Computed values

Task: estimate the DFT-PBEsol result for In3Al4P4As3 [R3m] (at 1.5 GPa).
Answer: harmonic average of the effective mass of holes over crystal directions 0.215 m₀

Task: estimate the GLLB-SC result for BeP2 [P21/c].
Answer: harmonic average of the effective mass of holes over crystal directions 0.446 m₀

Task: estimate the r2SCAN-L result for CO2 [Pa-3] (external pressure of 2 GPa) (remark: doubtful).
Answer: harmonic average of the effective mass of holes over crystal directions 4.258 m₀

Q: What does DFT-r2SCAN give for Na2TlPO4 [I-42m] (remark: doubtful)?
A: The harmonic average of the effective mass of holes over crystal directions is 0.876 m₀.

Task: estimate the vdW-DF3-opt1 result for GaSnO3 [P-31m].
Answer: harmonic average of the effective mass of holes over crystal directions 0.780 m₀

Q: What does DFT-PBEsol give for Rb4O8ICl3 [Imm2] (uniaxial strain ∥ [010]: +1%)?
A: The harmonic average of the effective mass of holes over crystal directions is 1.709 m₀, the energy difference ΔE with respect to the unstrained lattice is 0.076 meV per atom and the uniaxial stress σ (positive in tension) is 0.258 GPa.

Experiment gives unstrained C (diamond, Fd-3m) a hole mass of 0.75 m_e (298 K).
Task: estimate the DFT-PBEsol result for C [C2/m] (uniaxial strain ∥ [100]: -0.5%).
Answer: harmonic average of the effective mass of holes over crystal directions 0.524 m₀, energy difference ΔE with respect to the unstrained lattice 0.580 meV per atom and uniaxial stress σ (positive in tension) -5.806 GPa

Q: What does DFT-HSE06 give for davemaoite (CaSiO3) [Pm-3m] (biaxially strained by -1.5% in the (001) plane) (remark: doubtful)?
A: The harmonic average of the effective mass of holes over crystal directions is 0.868 m₀.

Task: estimate the DFT-PBEsol result for ZrGeO4 [P4/nbm] (+1% biaxial strain in the (001) plane) (remark: doubtful).
Answer: harmonic average of the effective mass of holes over crystal directions 2.073 m₀

Q: What does DFT-r2SCAN give for MnF2 [P4/nbm] (remark: doubtful)?
A: The harmonic average of the effective mass of holes over crystal directions is 5.951 m₀.

Q: What does DFT-r2SCAN give for Cs4Mg2Cd2Sb3As [Fmm2] (at 0.5 GPa)?
A: The harmonic average of the effective mass of holes over crystal directions is 0.441 m₀.

Q: What does DFT-r2SCAN give for GaAl4As4Sb [Imm2]?
A: The harmonic average of the effective mass of holes over crystal directions is 0.247 m₀.

Task: estimate the DFT-r2SCAN result for GeS2 [I-42d] (biaxially strained by +1% in the (100) plane) (remark: doubtful).
Answer: harmonic average of the effective mass of holes over crystal directions 0.678 m₀

Task: estimate the optB88-vdW result for InTaO4 [Cmcm] (biaxially strained by -2.4% in the (001) plane).
Answer: harmonic average of the effective mass of holes over crystal directions 1.528 m₀, energy difference ΔE with respect to the unstrained lattice 7.615 meV per atom and half-trace of the in-plane stress tensor (compression negative) -3.377 GPa

Task: estimate the TASK result for CsBiS2 [R3m].
Answer: harmonic average of the effective mass of holes over crystal directions 1.622 m₀

Q: What does SOGGA11 give for C4H2N10O7 [Pc] (external pressure of 1.5 GPa) (remark: doubtful)?
A: The harmonic average of the effective mass of holes over crystal directions is 3.632 m₀.

Task: estimate the DFT-r2SCAN result for MgV2O5 [Cmcm] (external pressure of 9 GPa) (remark: doubtful).
Answer: harmonic average of the effective mass of holes over crystal directions 4.633 m₀

Task: estimate the vdW-DF result for Mg5TeSe4 [Immm] (+2% biaxial strain in the (100) plane, other dimensions held).
Answer: harmonic average of the effective mass of holes over crystal directions 0.421 m₀

Q: What does DFT-r2SCAN give for YAlTa2O8 [P2]?
A: The harmonic average of the effective mass of holes over crystal directions is 1.960 m₀ and the median energy of optical transitions is 9.169 eV.

Task: estimate the HISS result for HgCoC4N4Se4 [I-4].
Answer: harmonic average of the effective mass of holes over crystal directions 1.734 m₀ and largest local magnetic moment (spin contribution) 2.534 μB

Q: What does DFT-r2SCAN give for Mg2SiSe4 [P-3m1]?
A: The harmonic average of the effective mass of holes over crystal directions is 4.139 m₀ and the median energy of optical transitions is 6.458 eV.

Task: estimate the DFT-PBEsol result for Hf2GeSiO8 [I-4] (remark: doubtful).
Answer: harmonic average of the effective mass of holes over crystal directions 1.421 m₀

Q: What does DFT-r2SCAN give for La4SeS3O4 [Cm] (external pressure of 6 GPa) (remark: doubtful)?
A: The harmonic average of the effective mass of holes over crystal directions is 0.864 m₀.

Q: What does DFT-PBEsol give for cristobalite-type GeO2 [P41212] (uniaxial strain ∥ [110]: -2.4%) (remark: doubtful)?
A: The harmonic average of the effective mass of holes over crystal directions is 2.687 m₀.

Task: estimate the TASK result for double perovskite Cs2NaYbCl6 (biaxially strained by -1.2% in the (001) plane) (remark: doubtful).
Answer: harmonic average of the effective mass of holes over crystal directions 1.986 m₀

Task: estimate the TPSS result for GaAl3P3Sb [R3m].
Answer: harmonic average of the effective mass of holes over crystal directions 0.268 m₀

Task: estimate the SG4 result for MgPb4SSe4 [I4/m].
Answer: harmonic average of the effective mass of holes over crystal directions 0.180 m₀

Task: estimate the DFT-r2SCAN result for CsAgS3 [C2/c] (biaxially strained by -1% in the (001) plane).
Answer: harmonic average of the effective mass of holes over crystal directions 1.764 m₀, energy difference ΔE with respect to the unstrained lattice 0.546 meV per atom and half-trace of the in-plane stress tensor (compression negative) -0.254 GPa

Q: What does DFT-r2SCAN give for LiTiPtGa [F-43m]?
A: The harmonic average of the effective mass of holes over crystal directions is 0.965 m₀ and the median energy of optical transitions is 2.757 eV.

Task: estimate the DFT-PBEsol result for rhombohedral BiAlO3 [R3c] (-1% biaxial strain in the (10-10) plane) (remark: doubtful).
Answer: harmonic average of the effective mass of holes over crystal directions 1.354 m₀

Task: estimate the r2SCAN+D3(BJ) result for C17H22B10 [P-1] (external pressure of 0.5 GPa) (remark: doubtful: the cell isn't fully relaxed).
Answer: harmonic average of the effective mass of holes over crystal directions 4.213 m₀

Task: estimate the DFT-r2SCAN result for MgCu2SiSe4 [Pmn21].
Answer: harmonic average of the effective mass of holes over crystal directions 0.535 m₀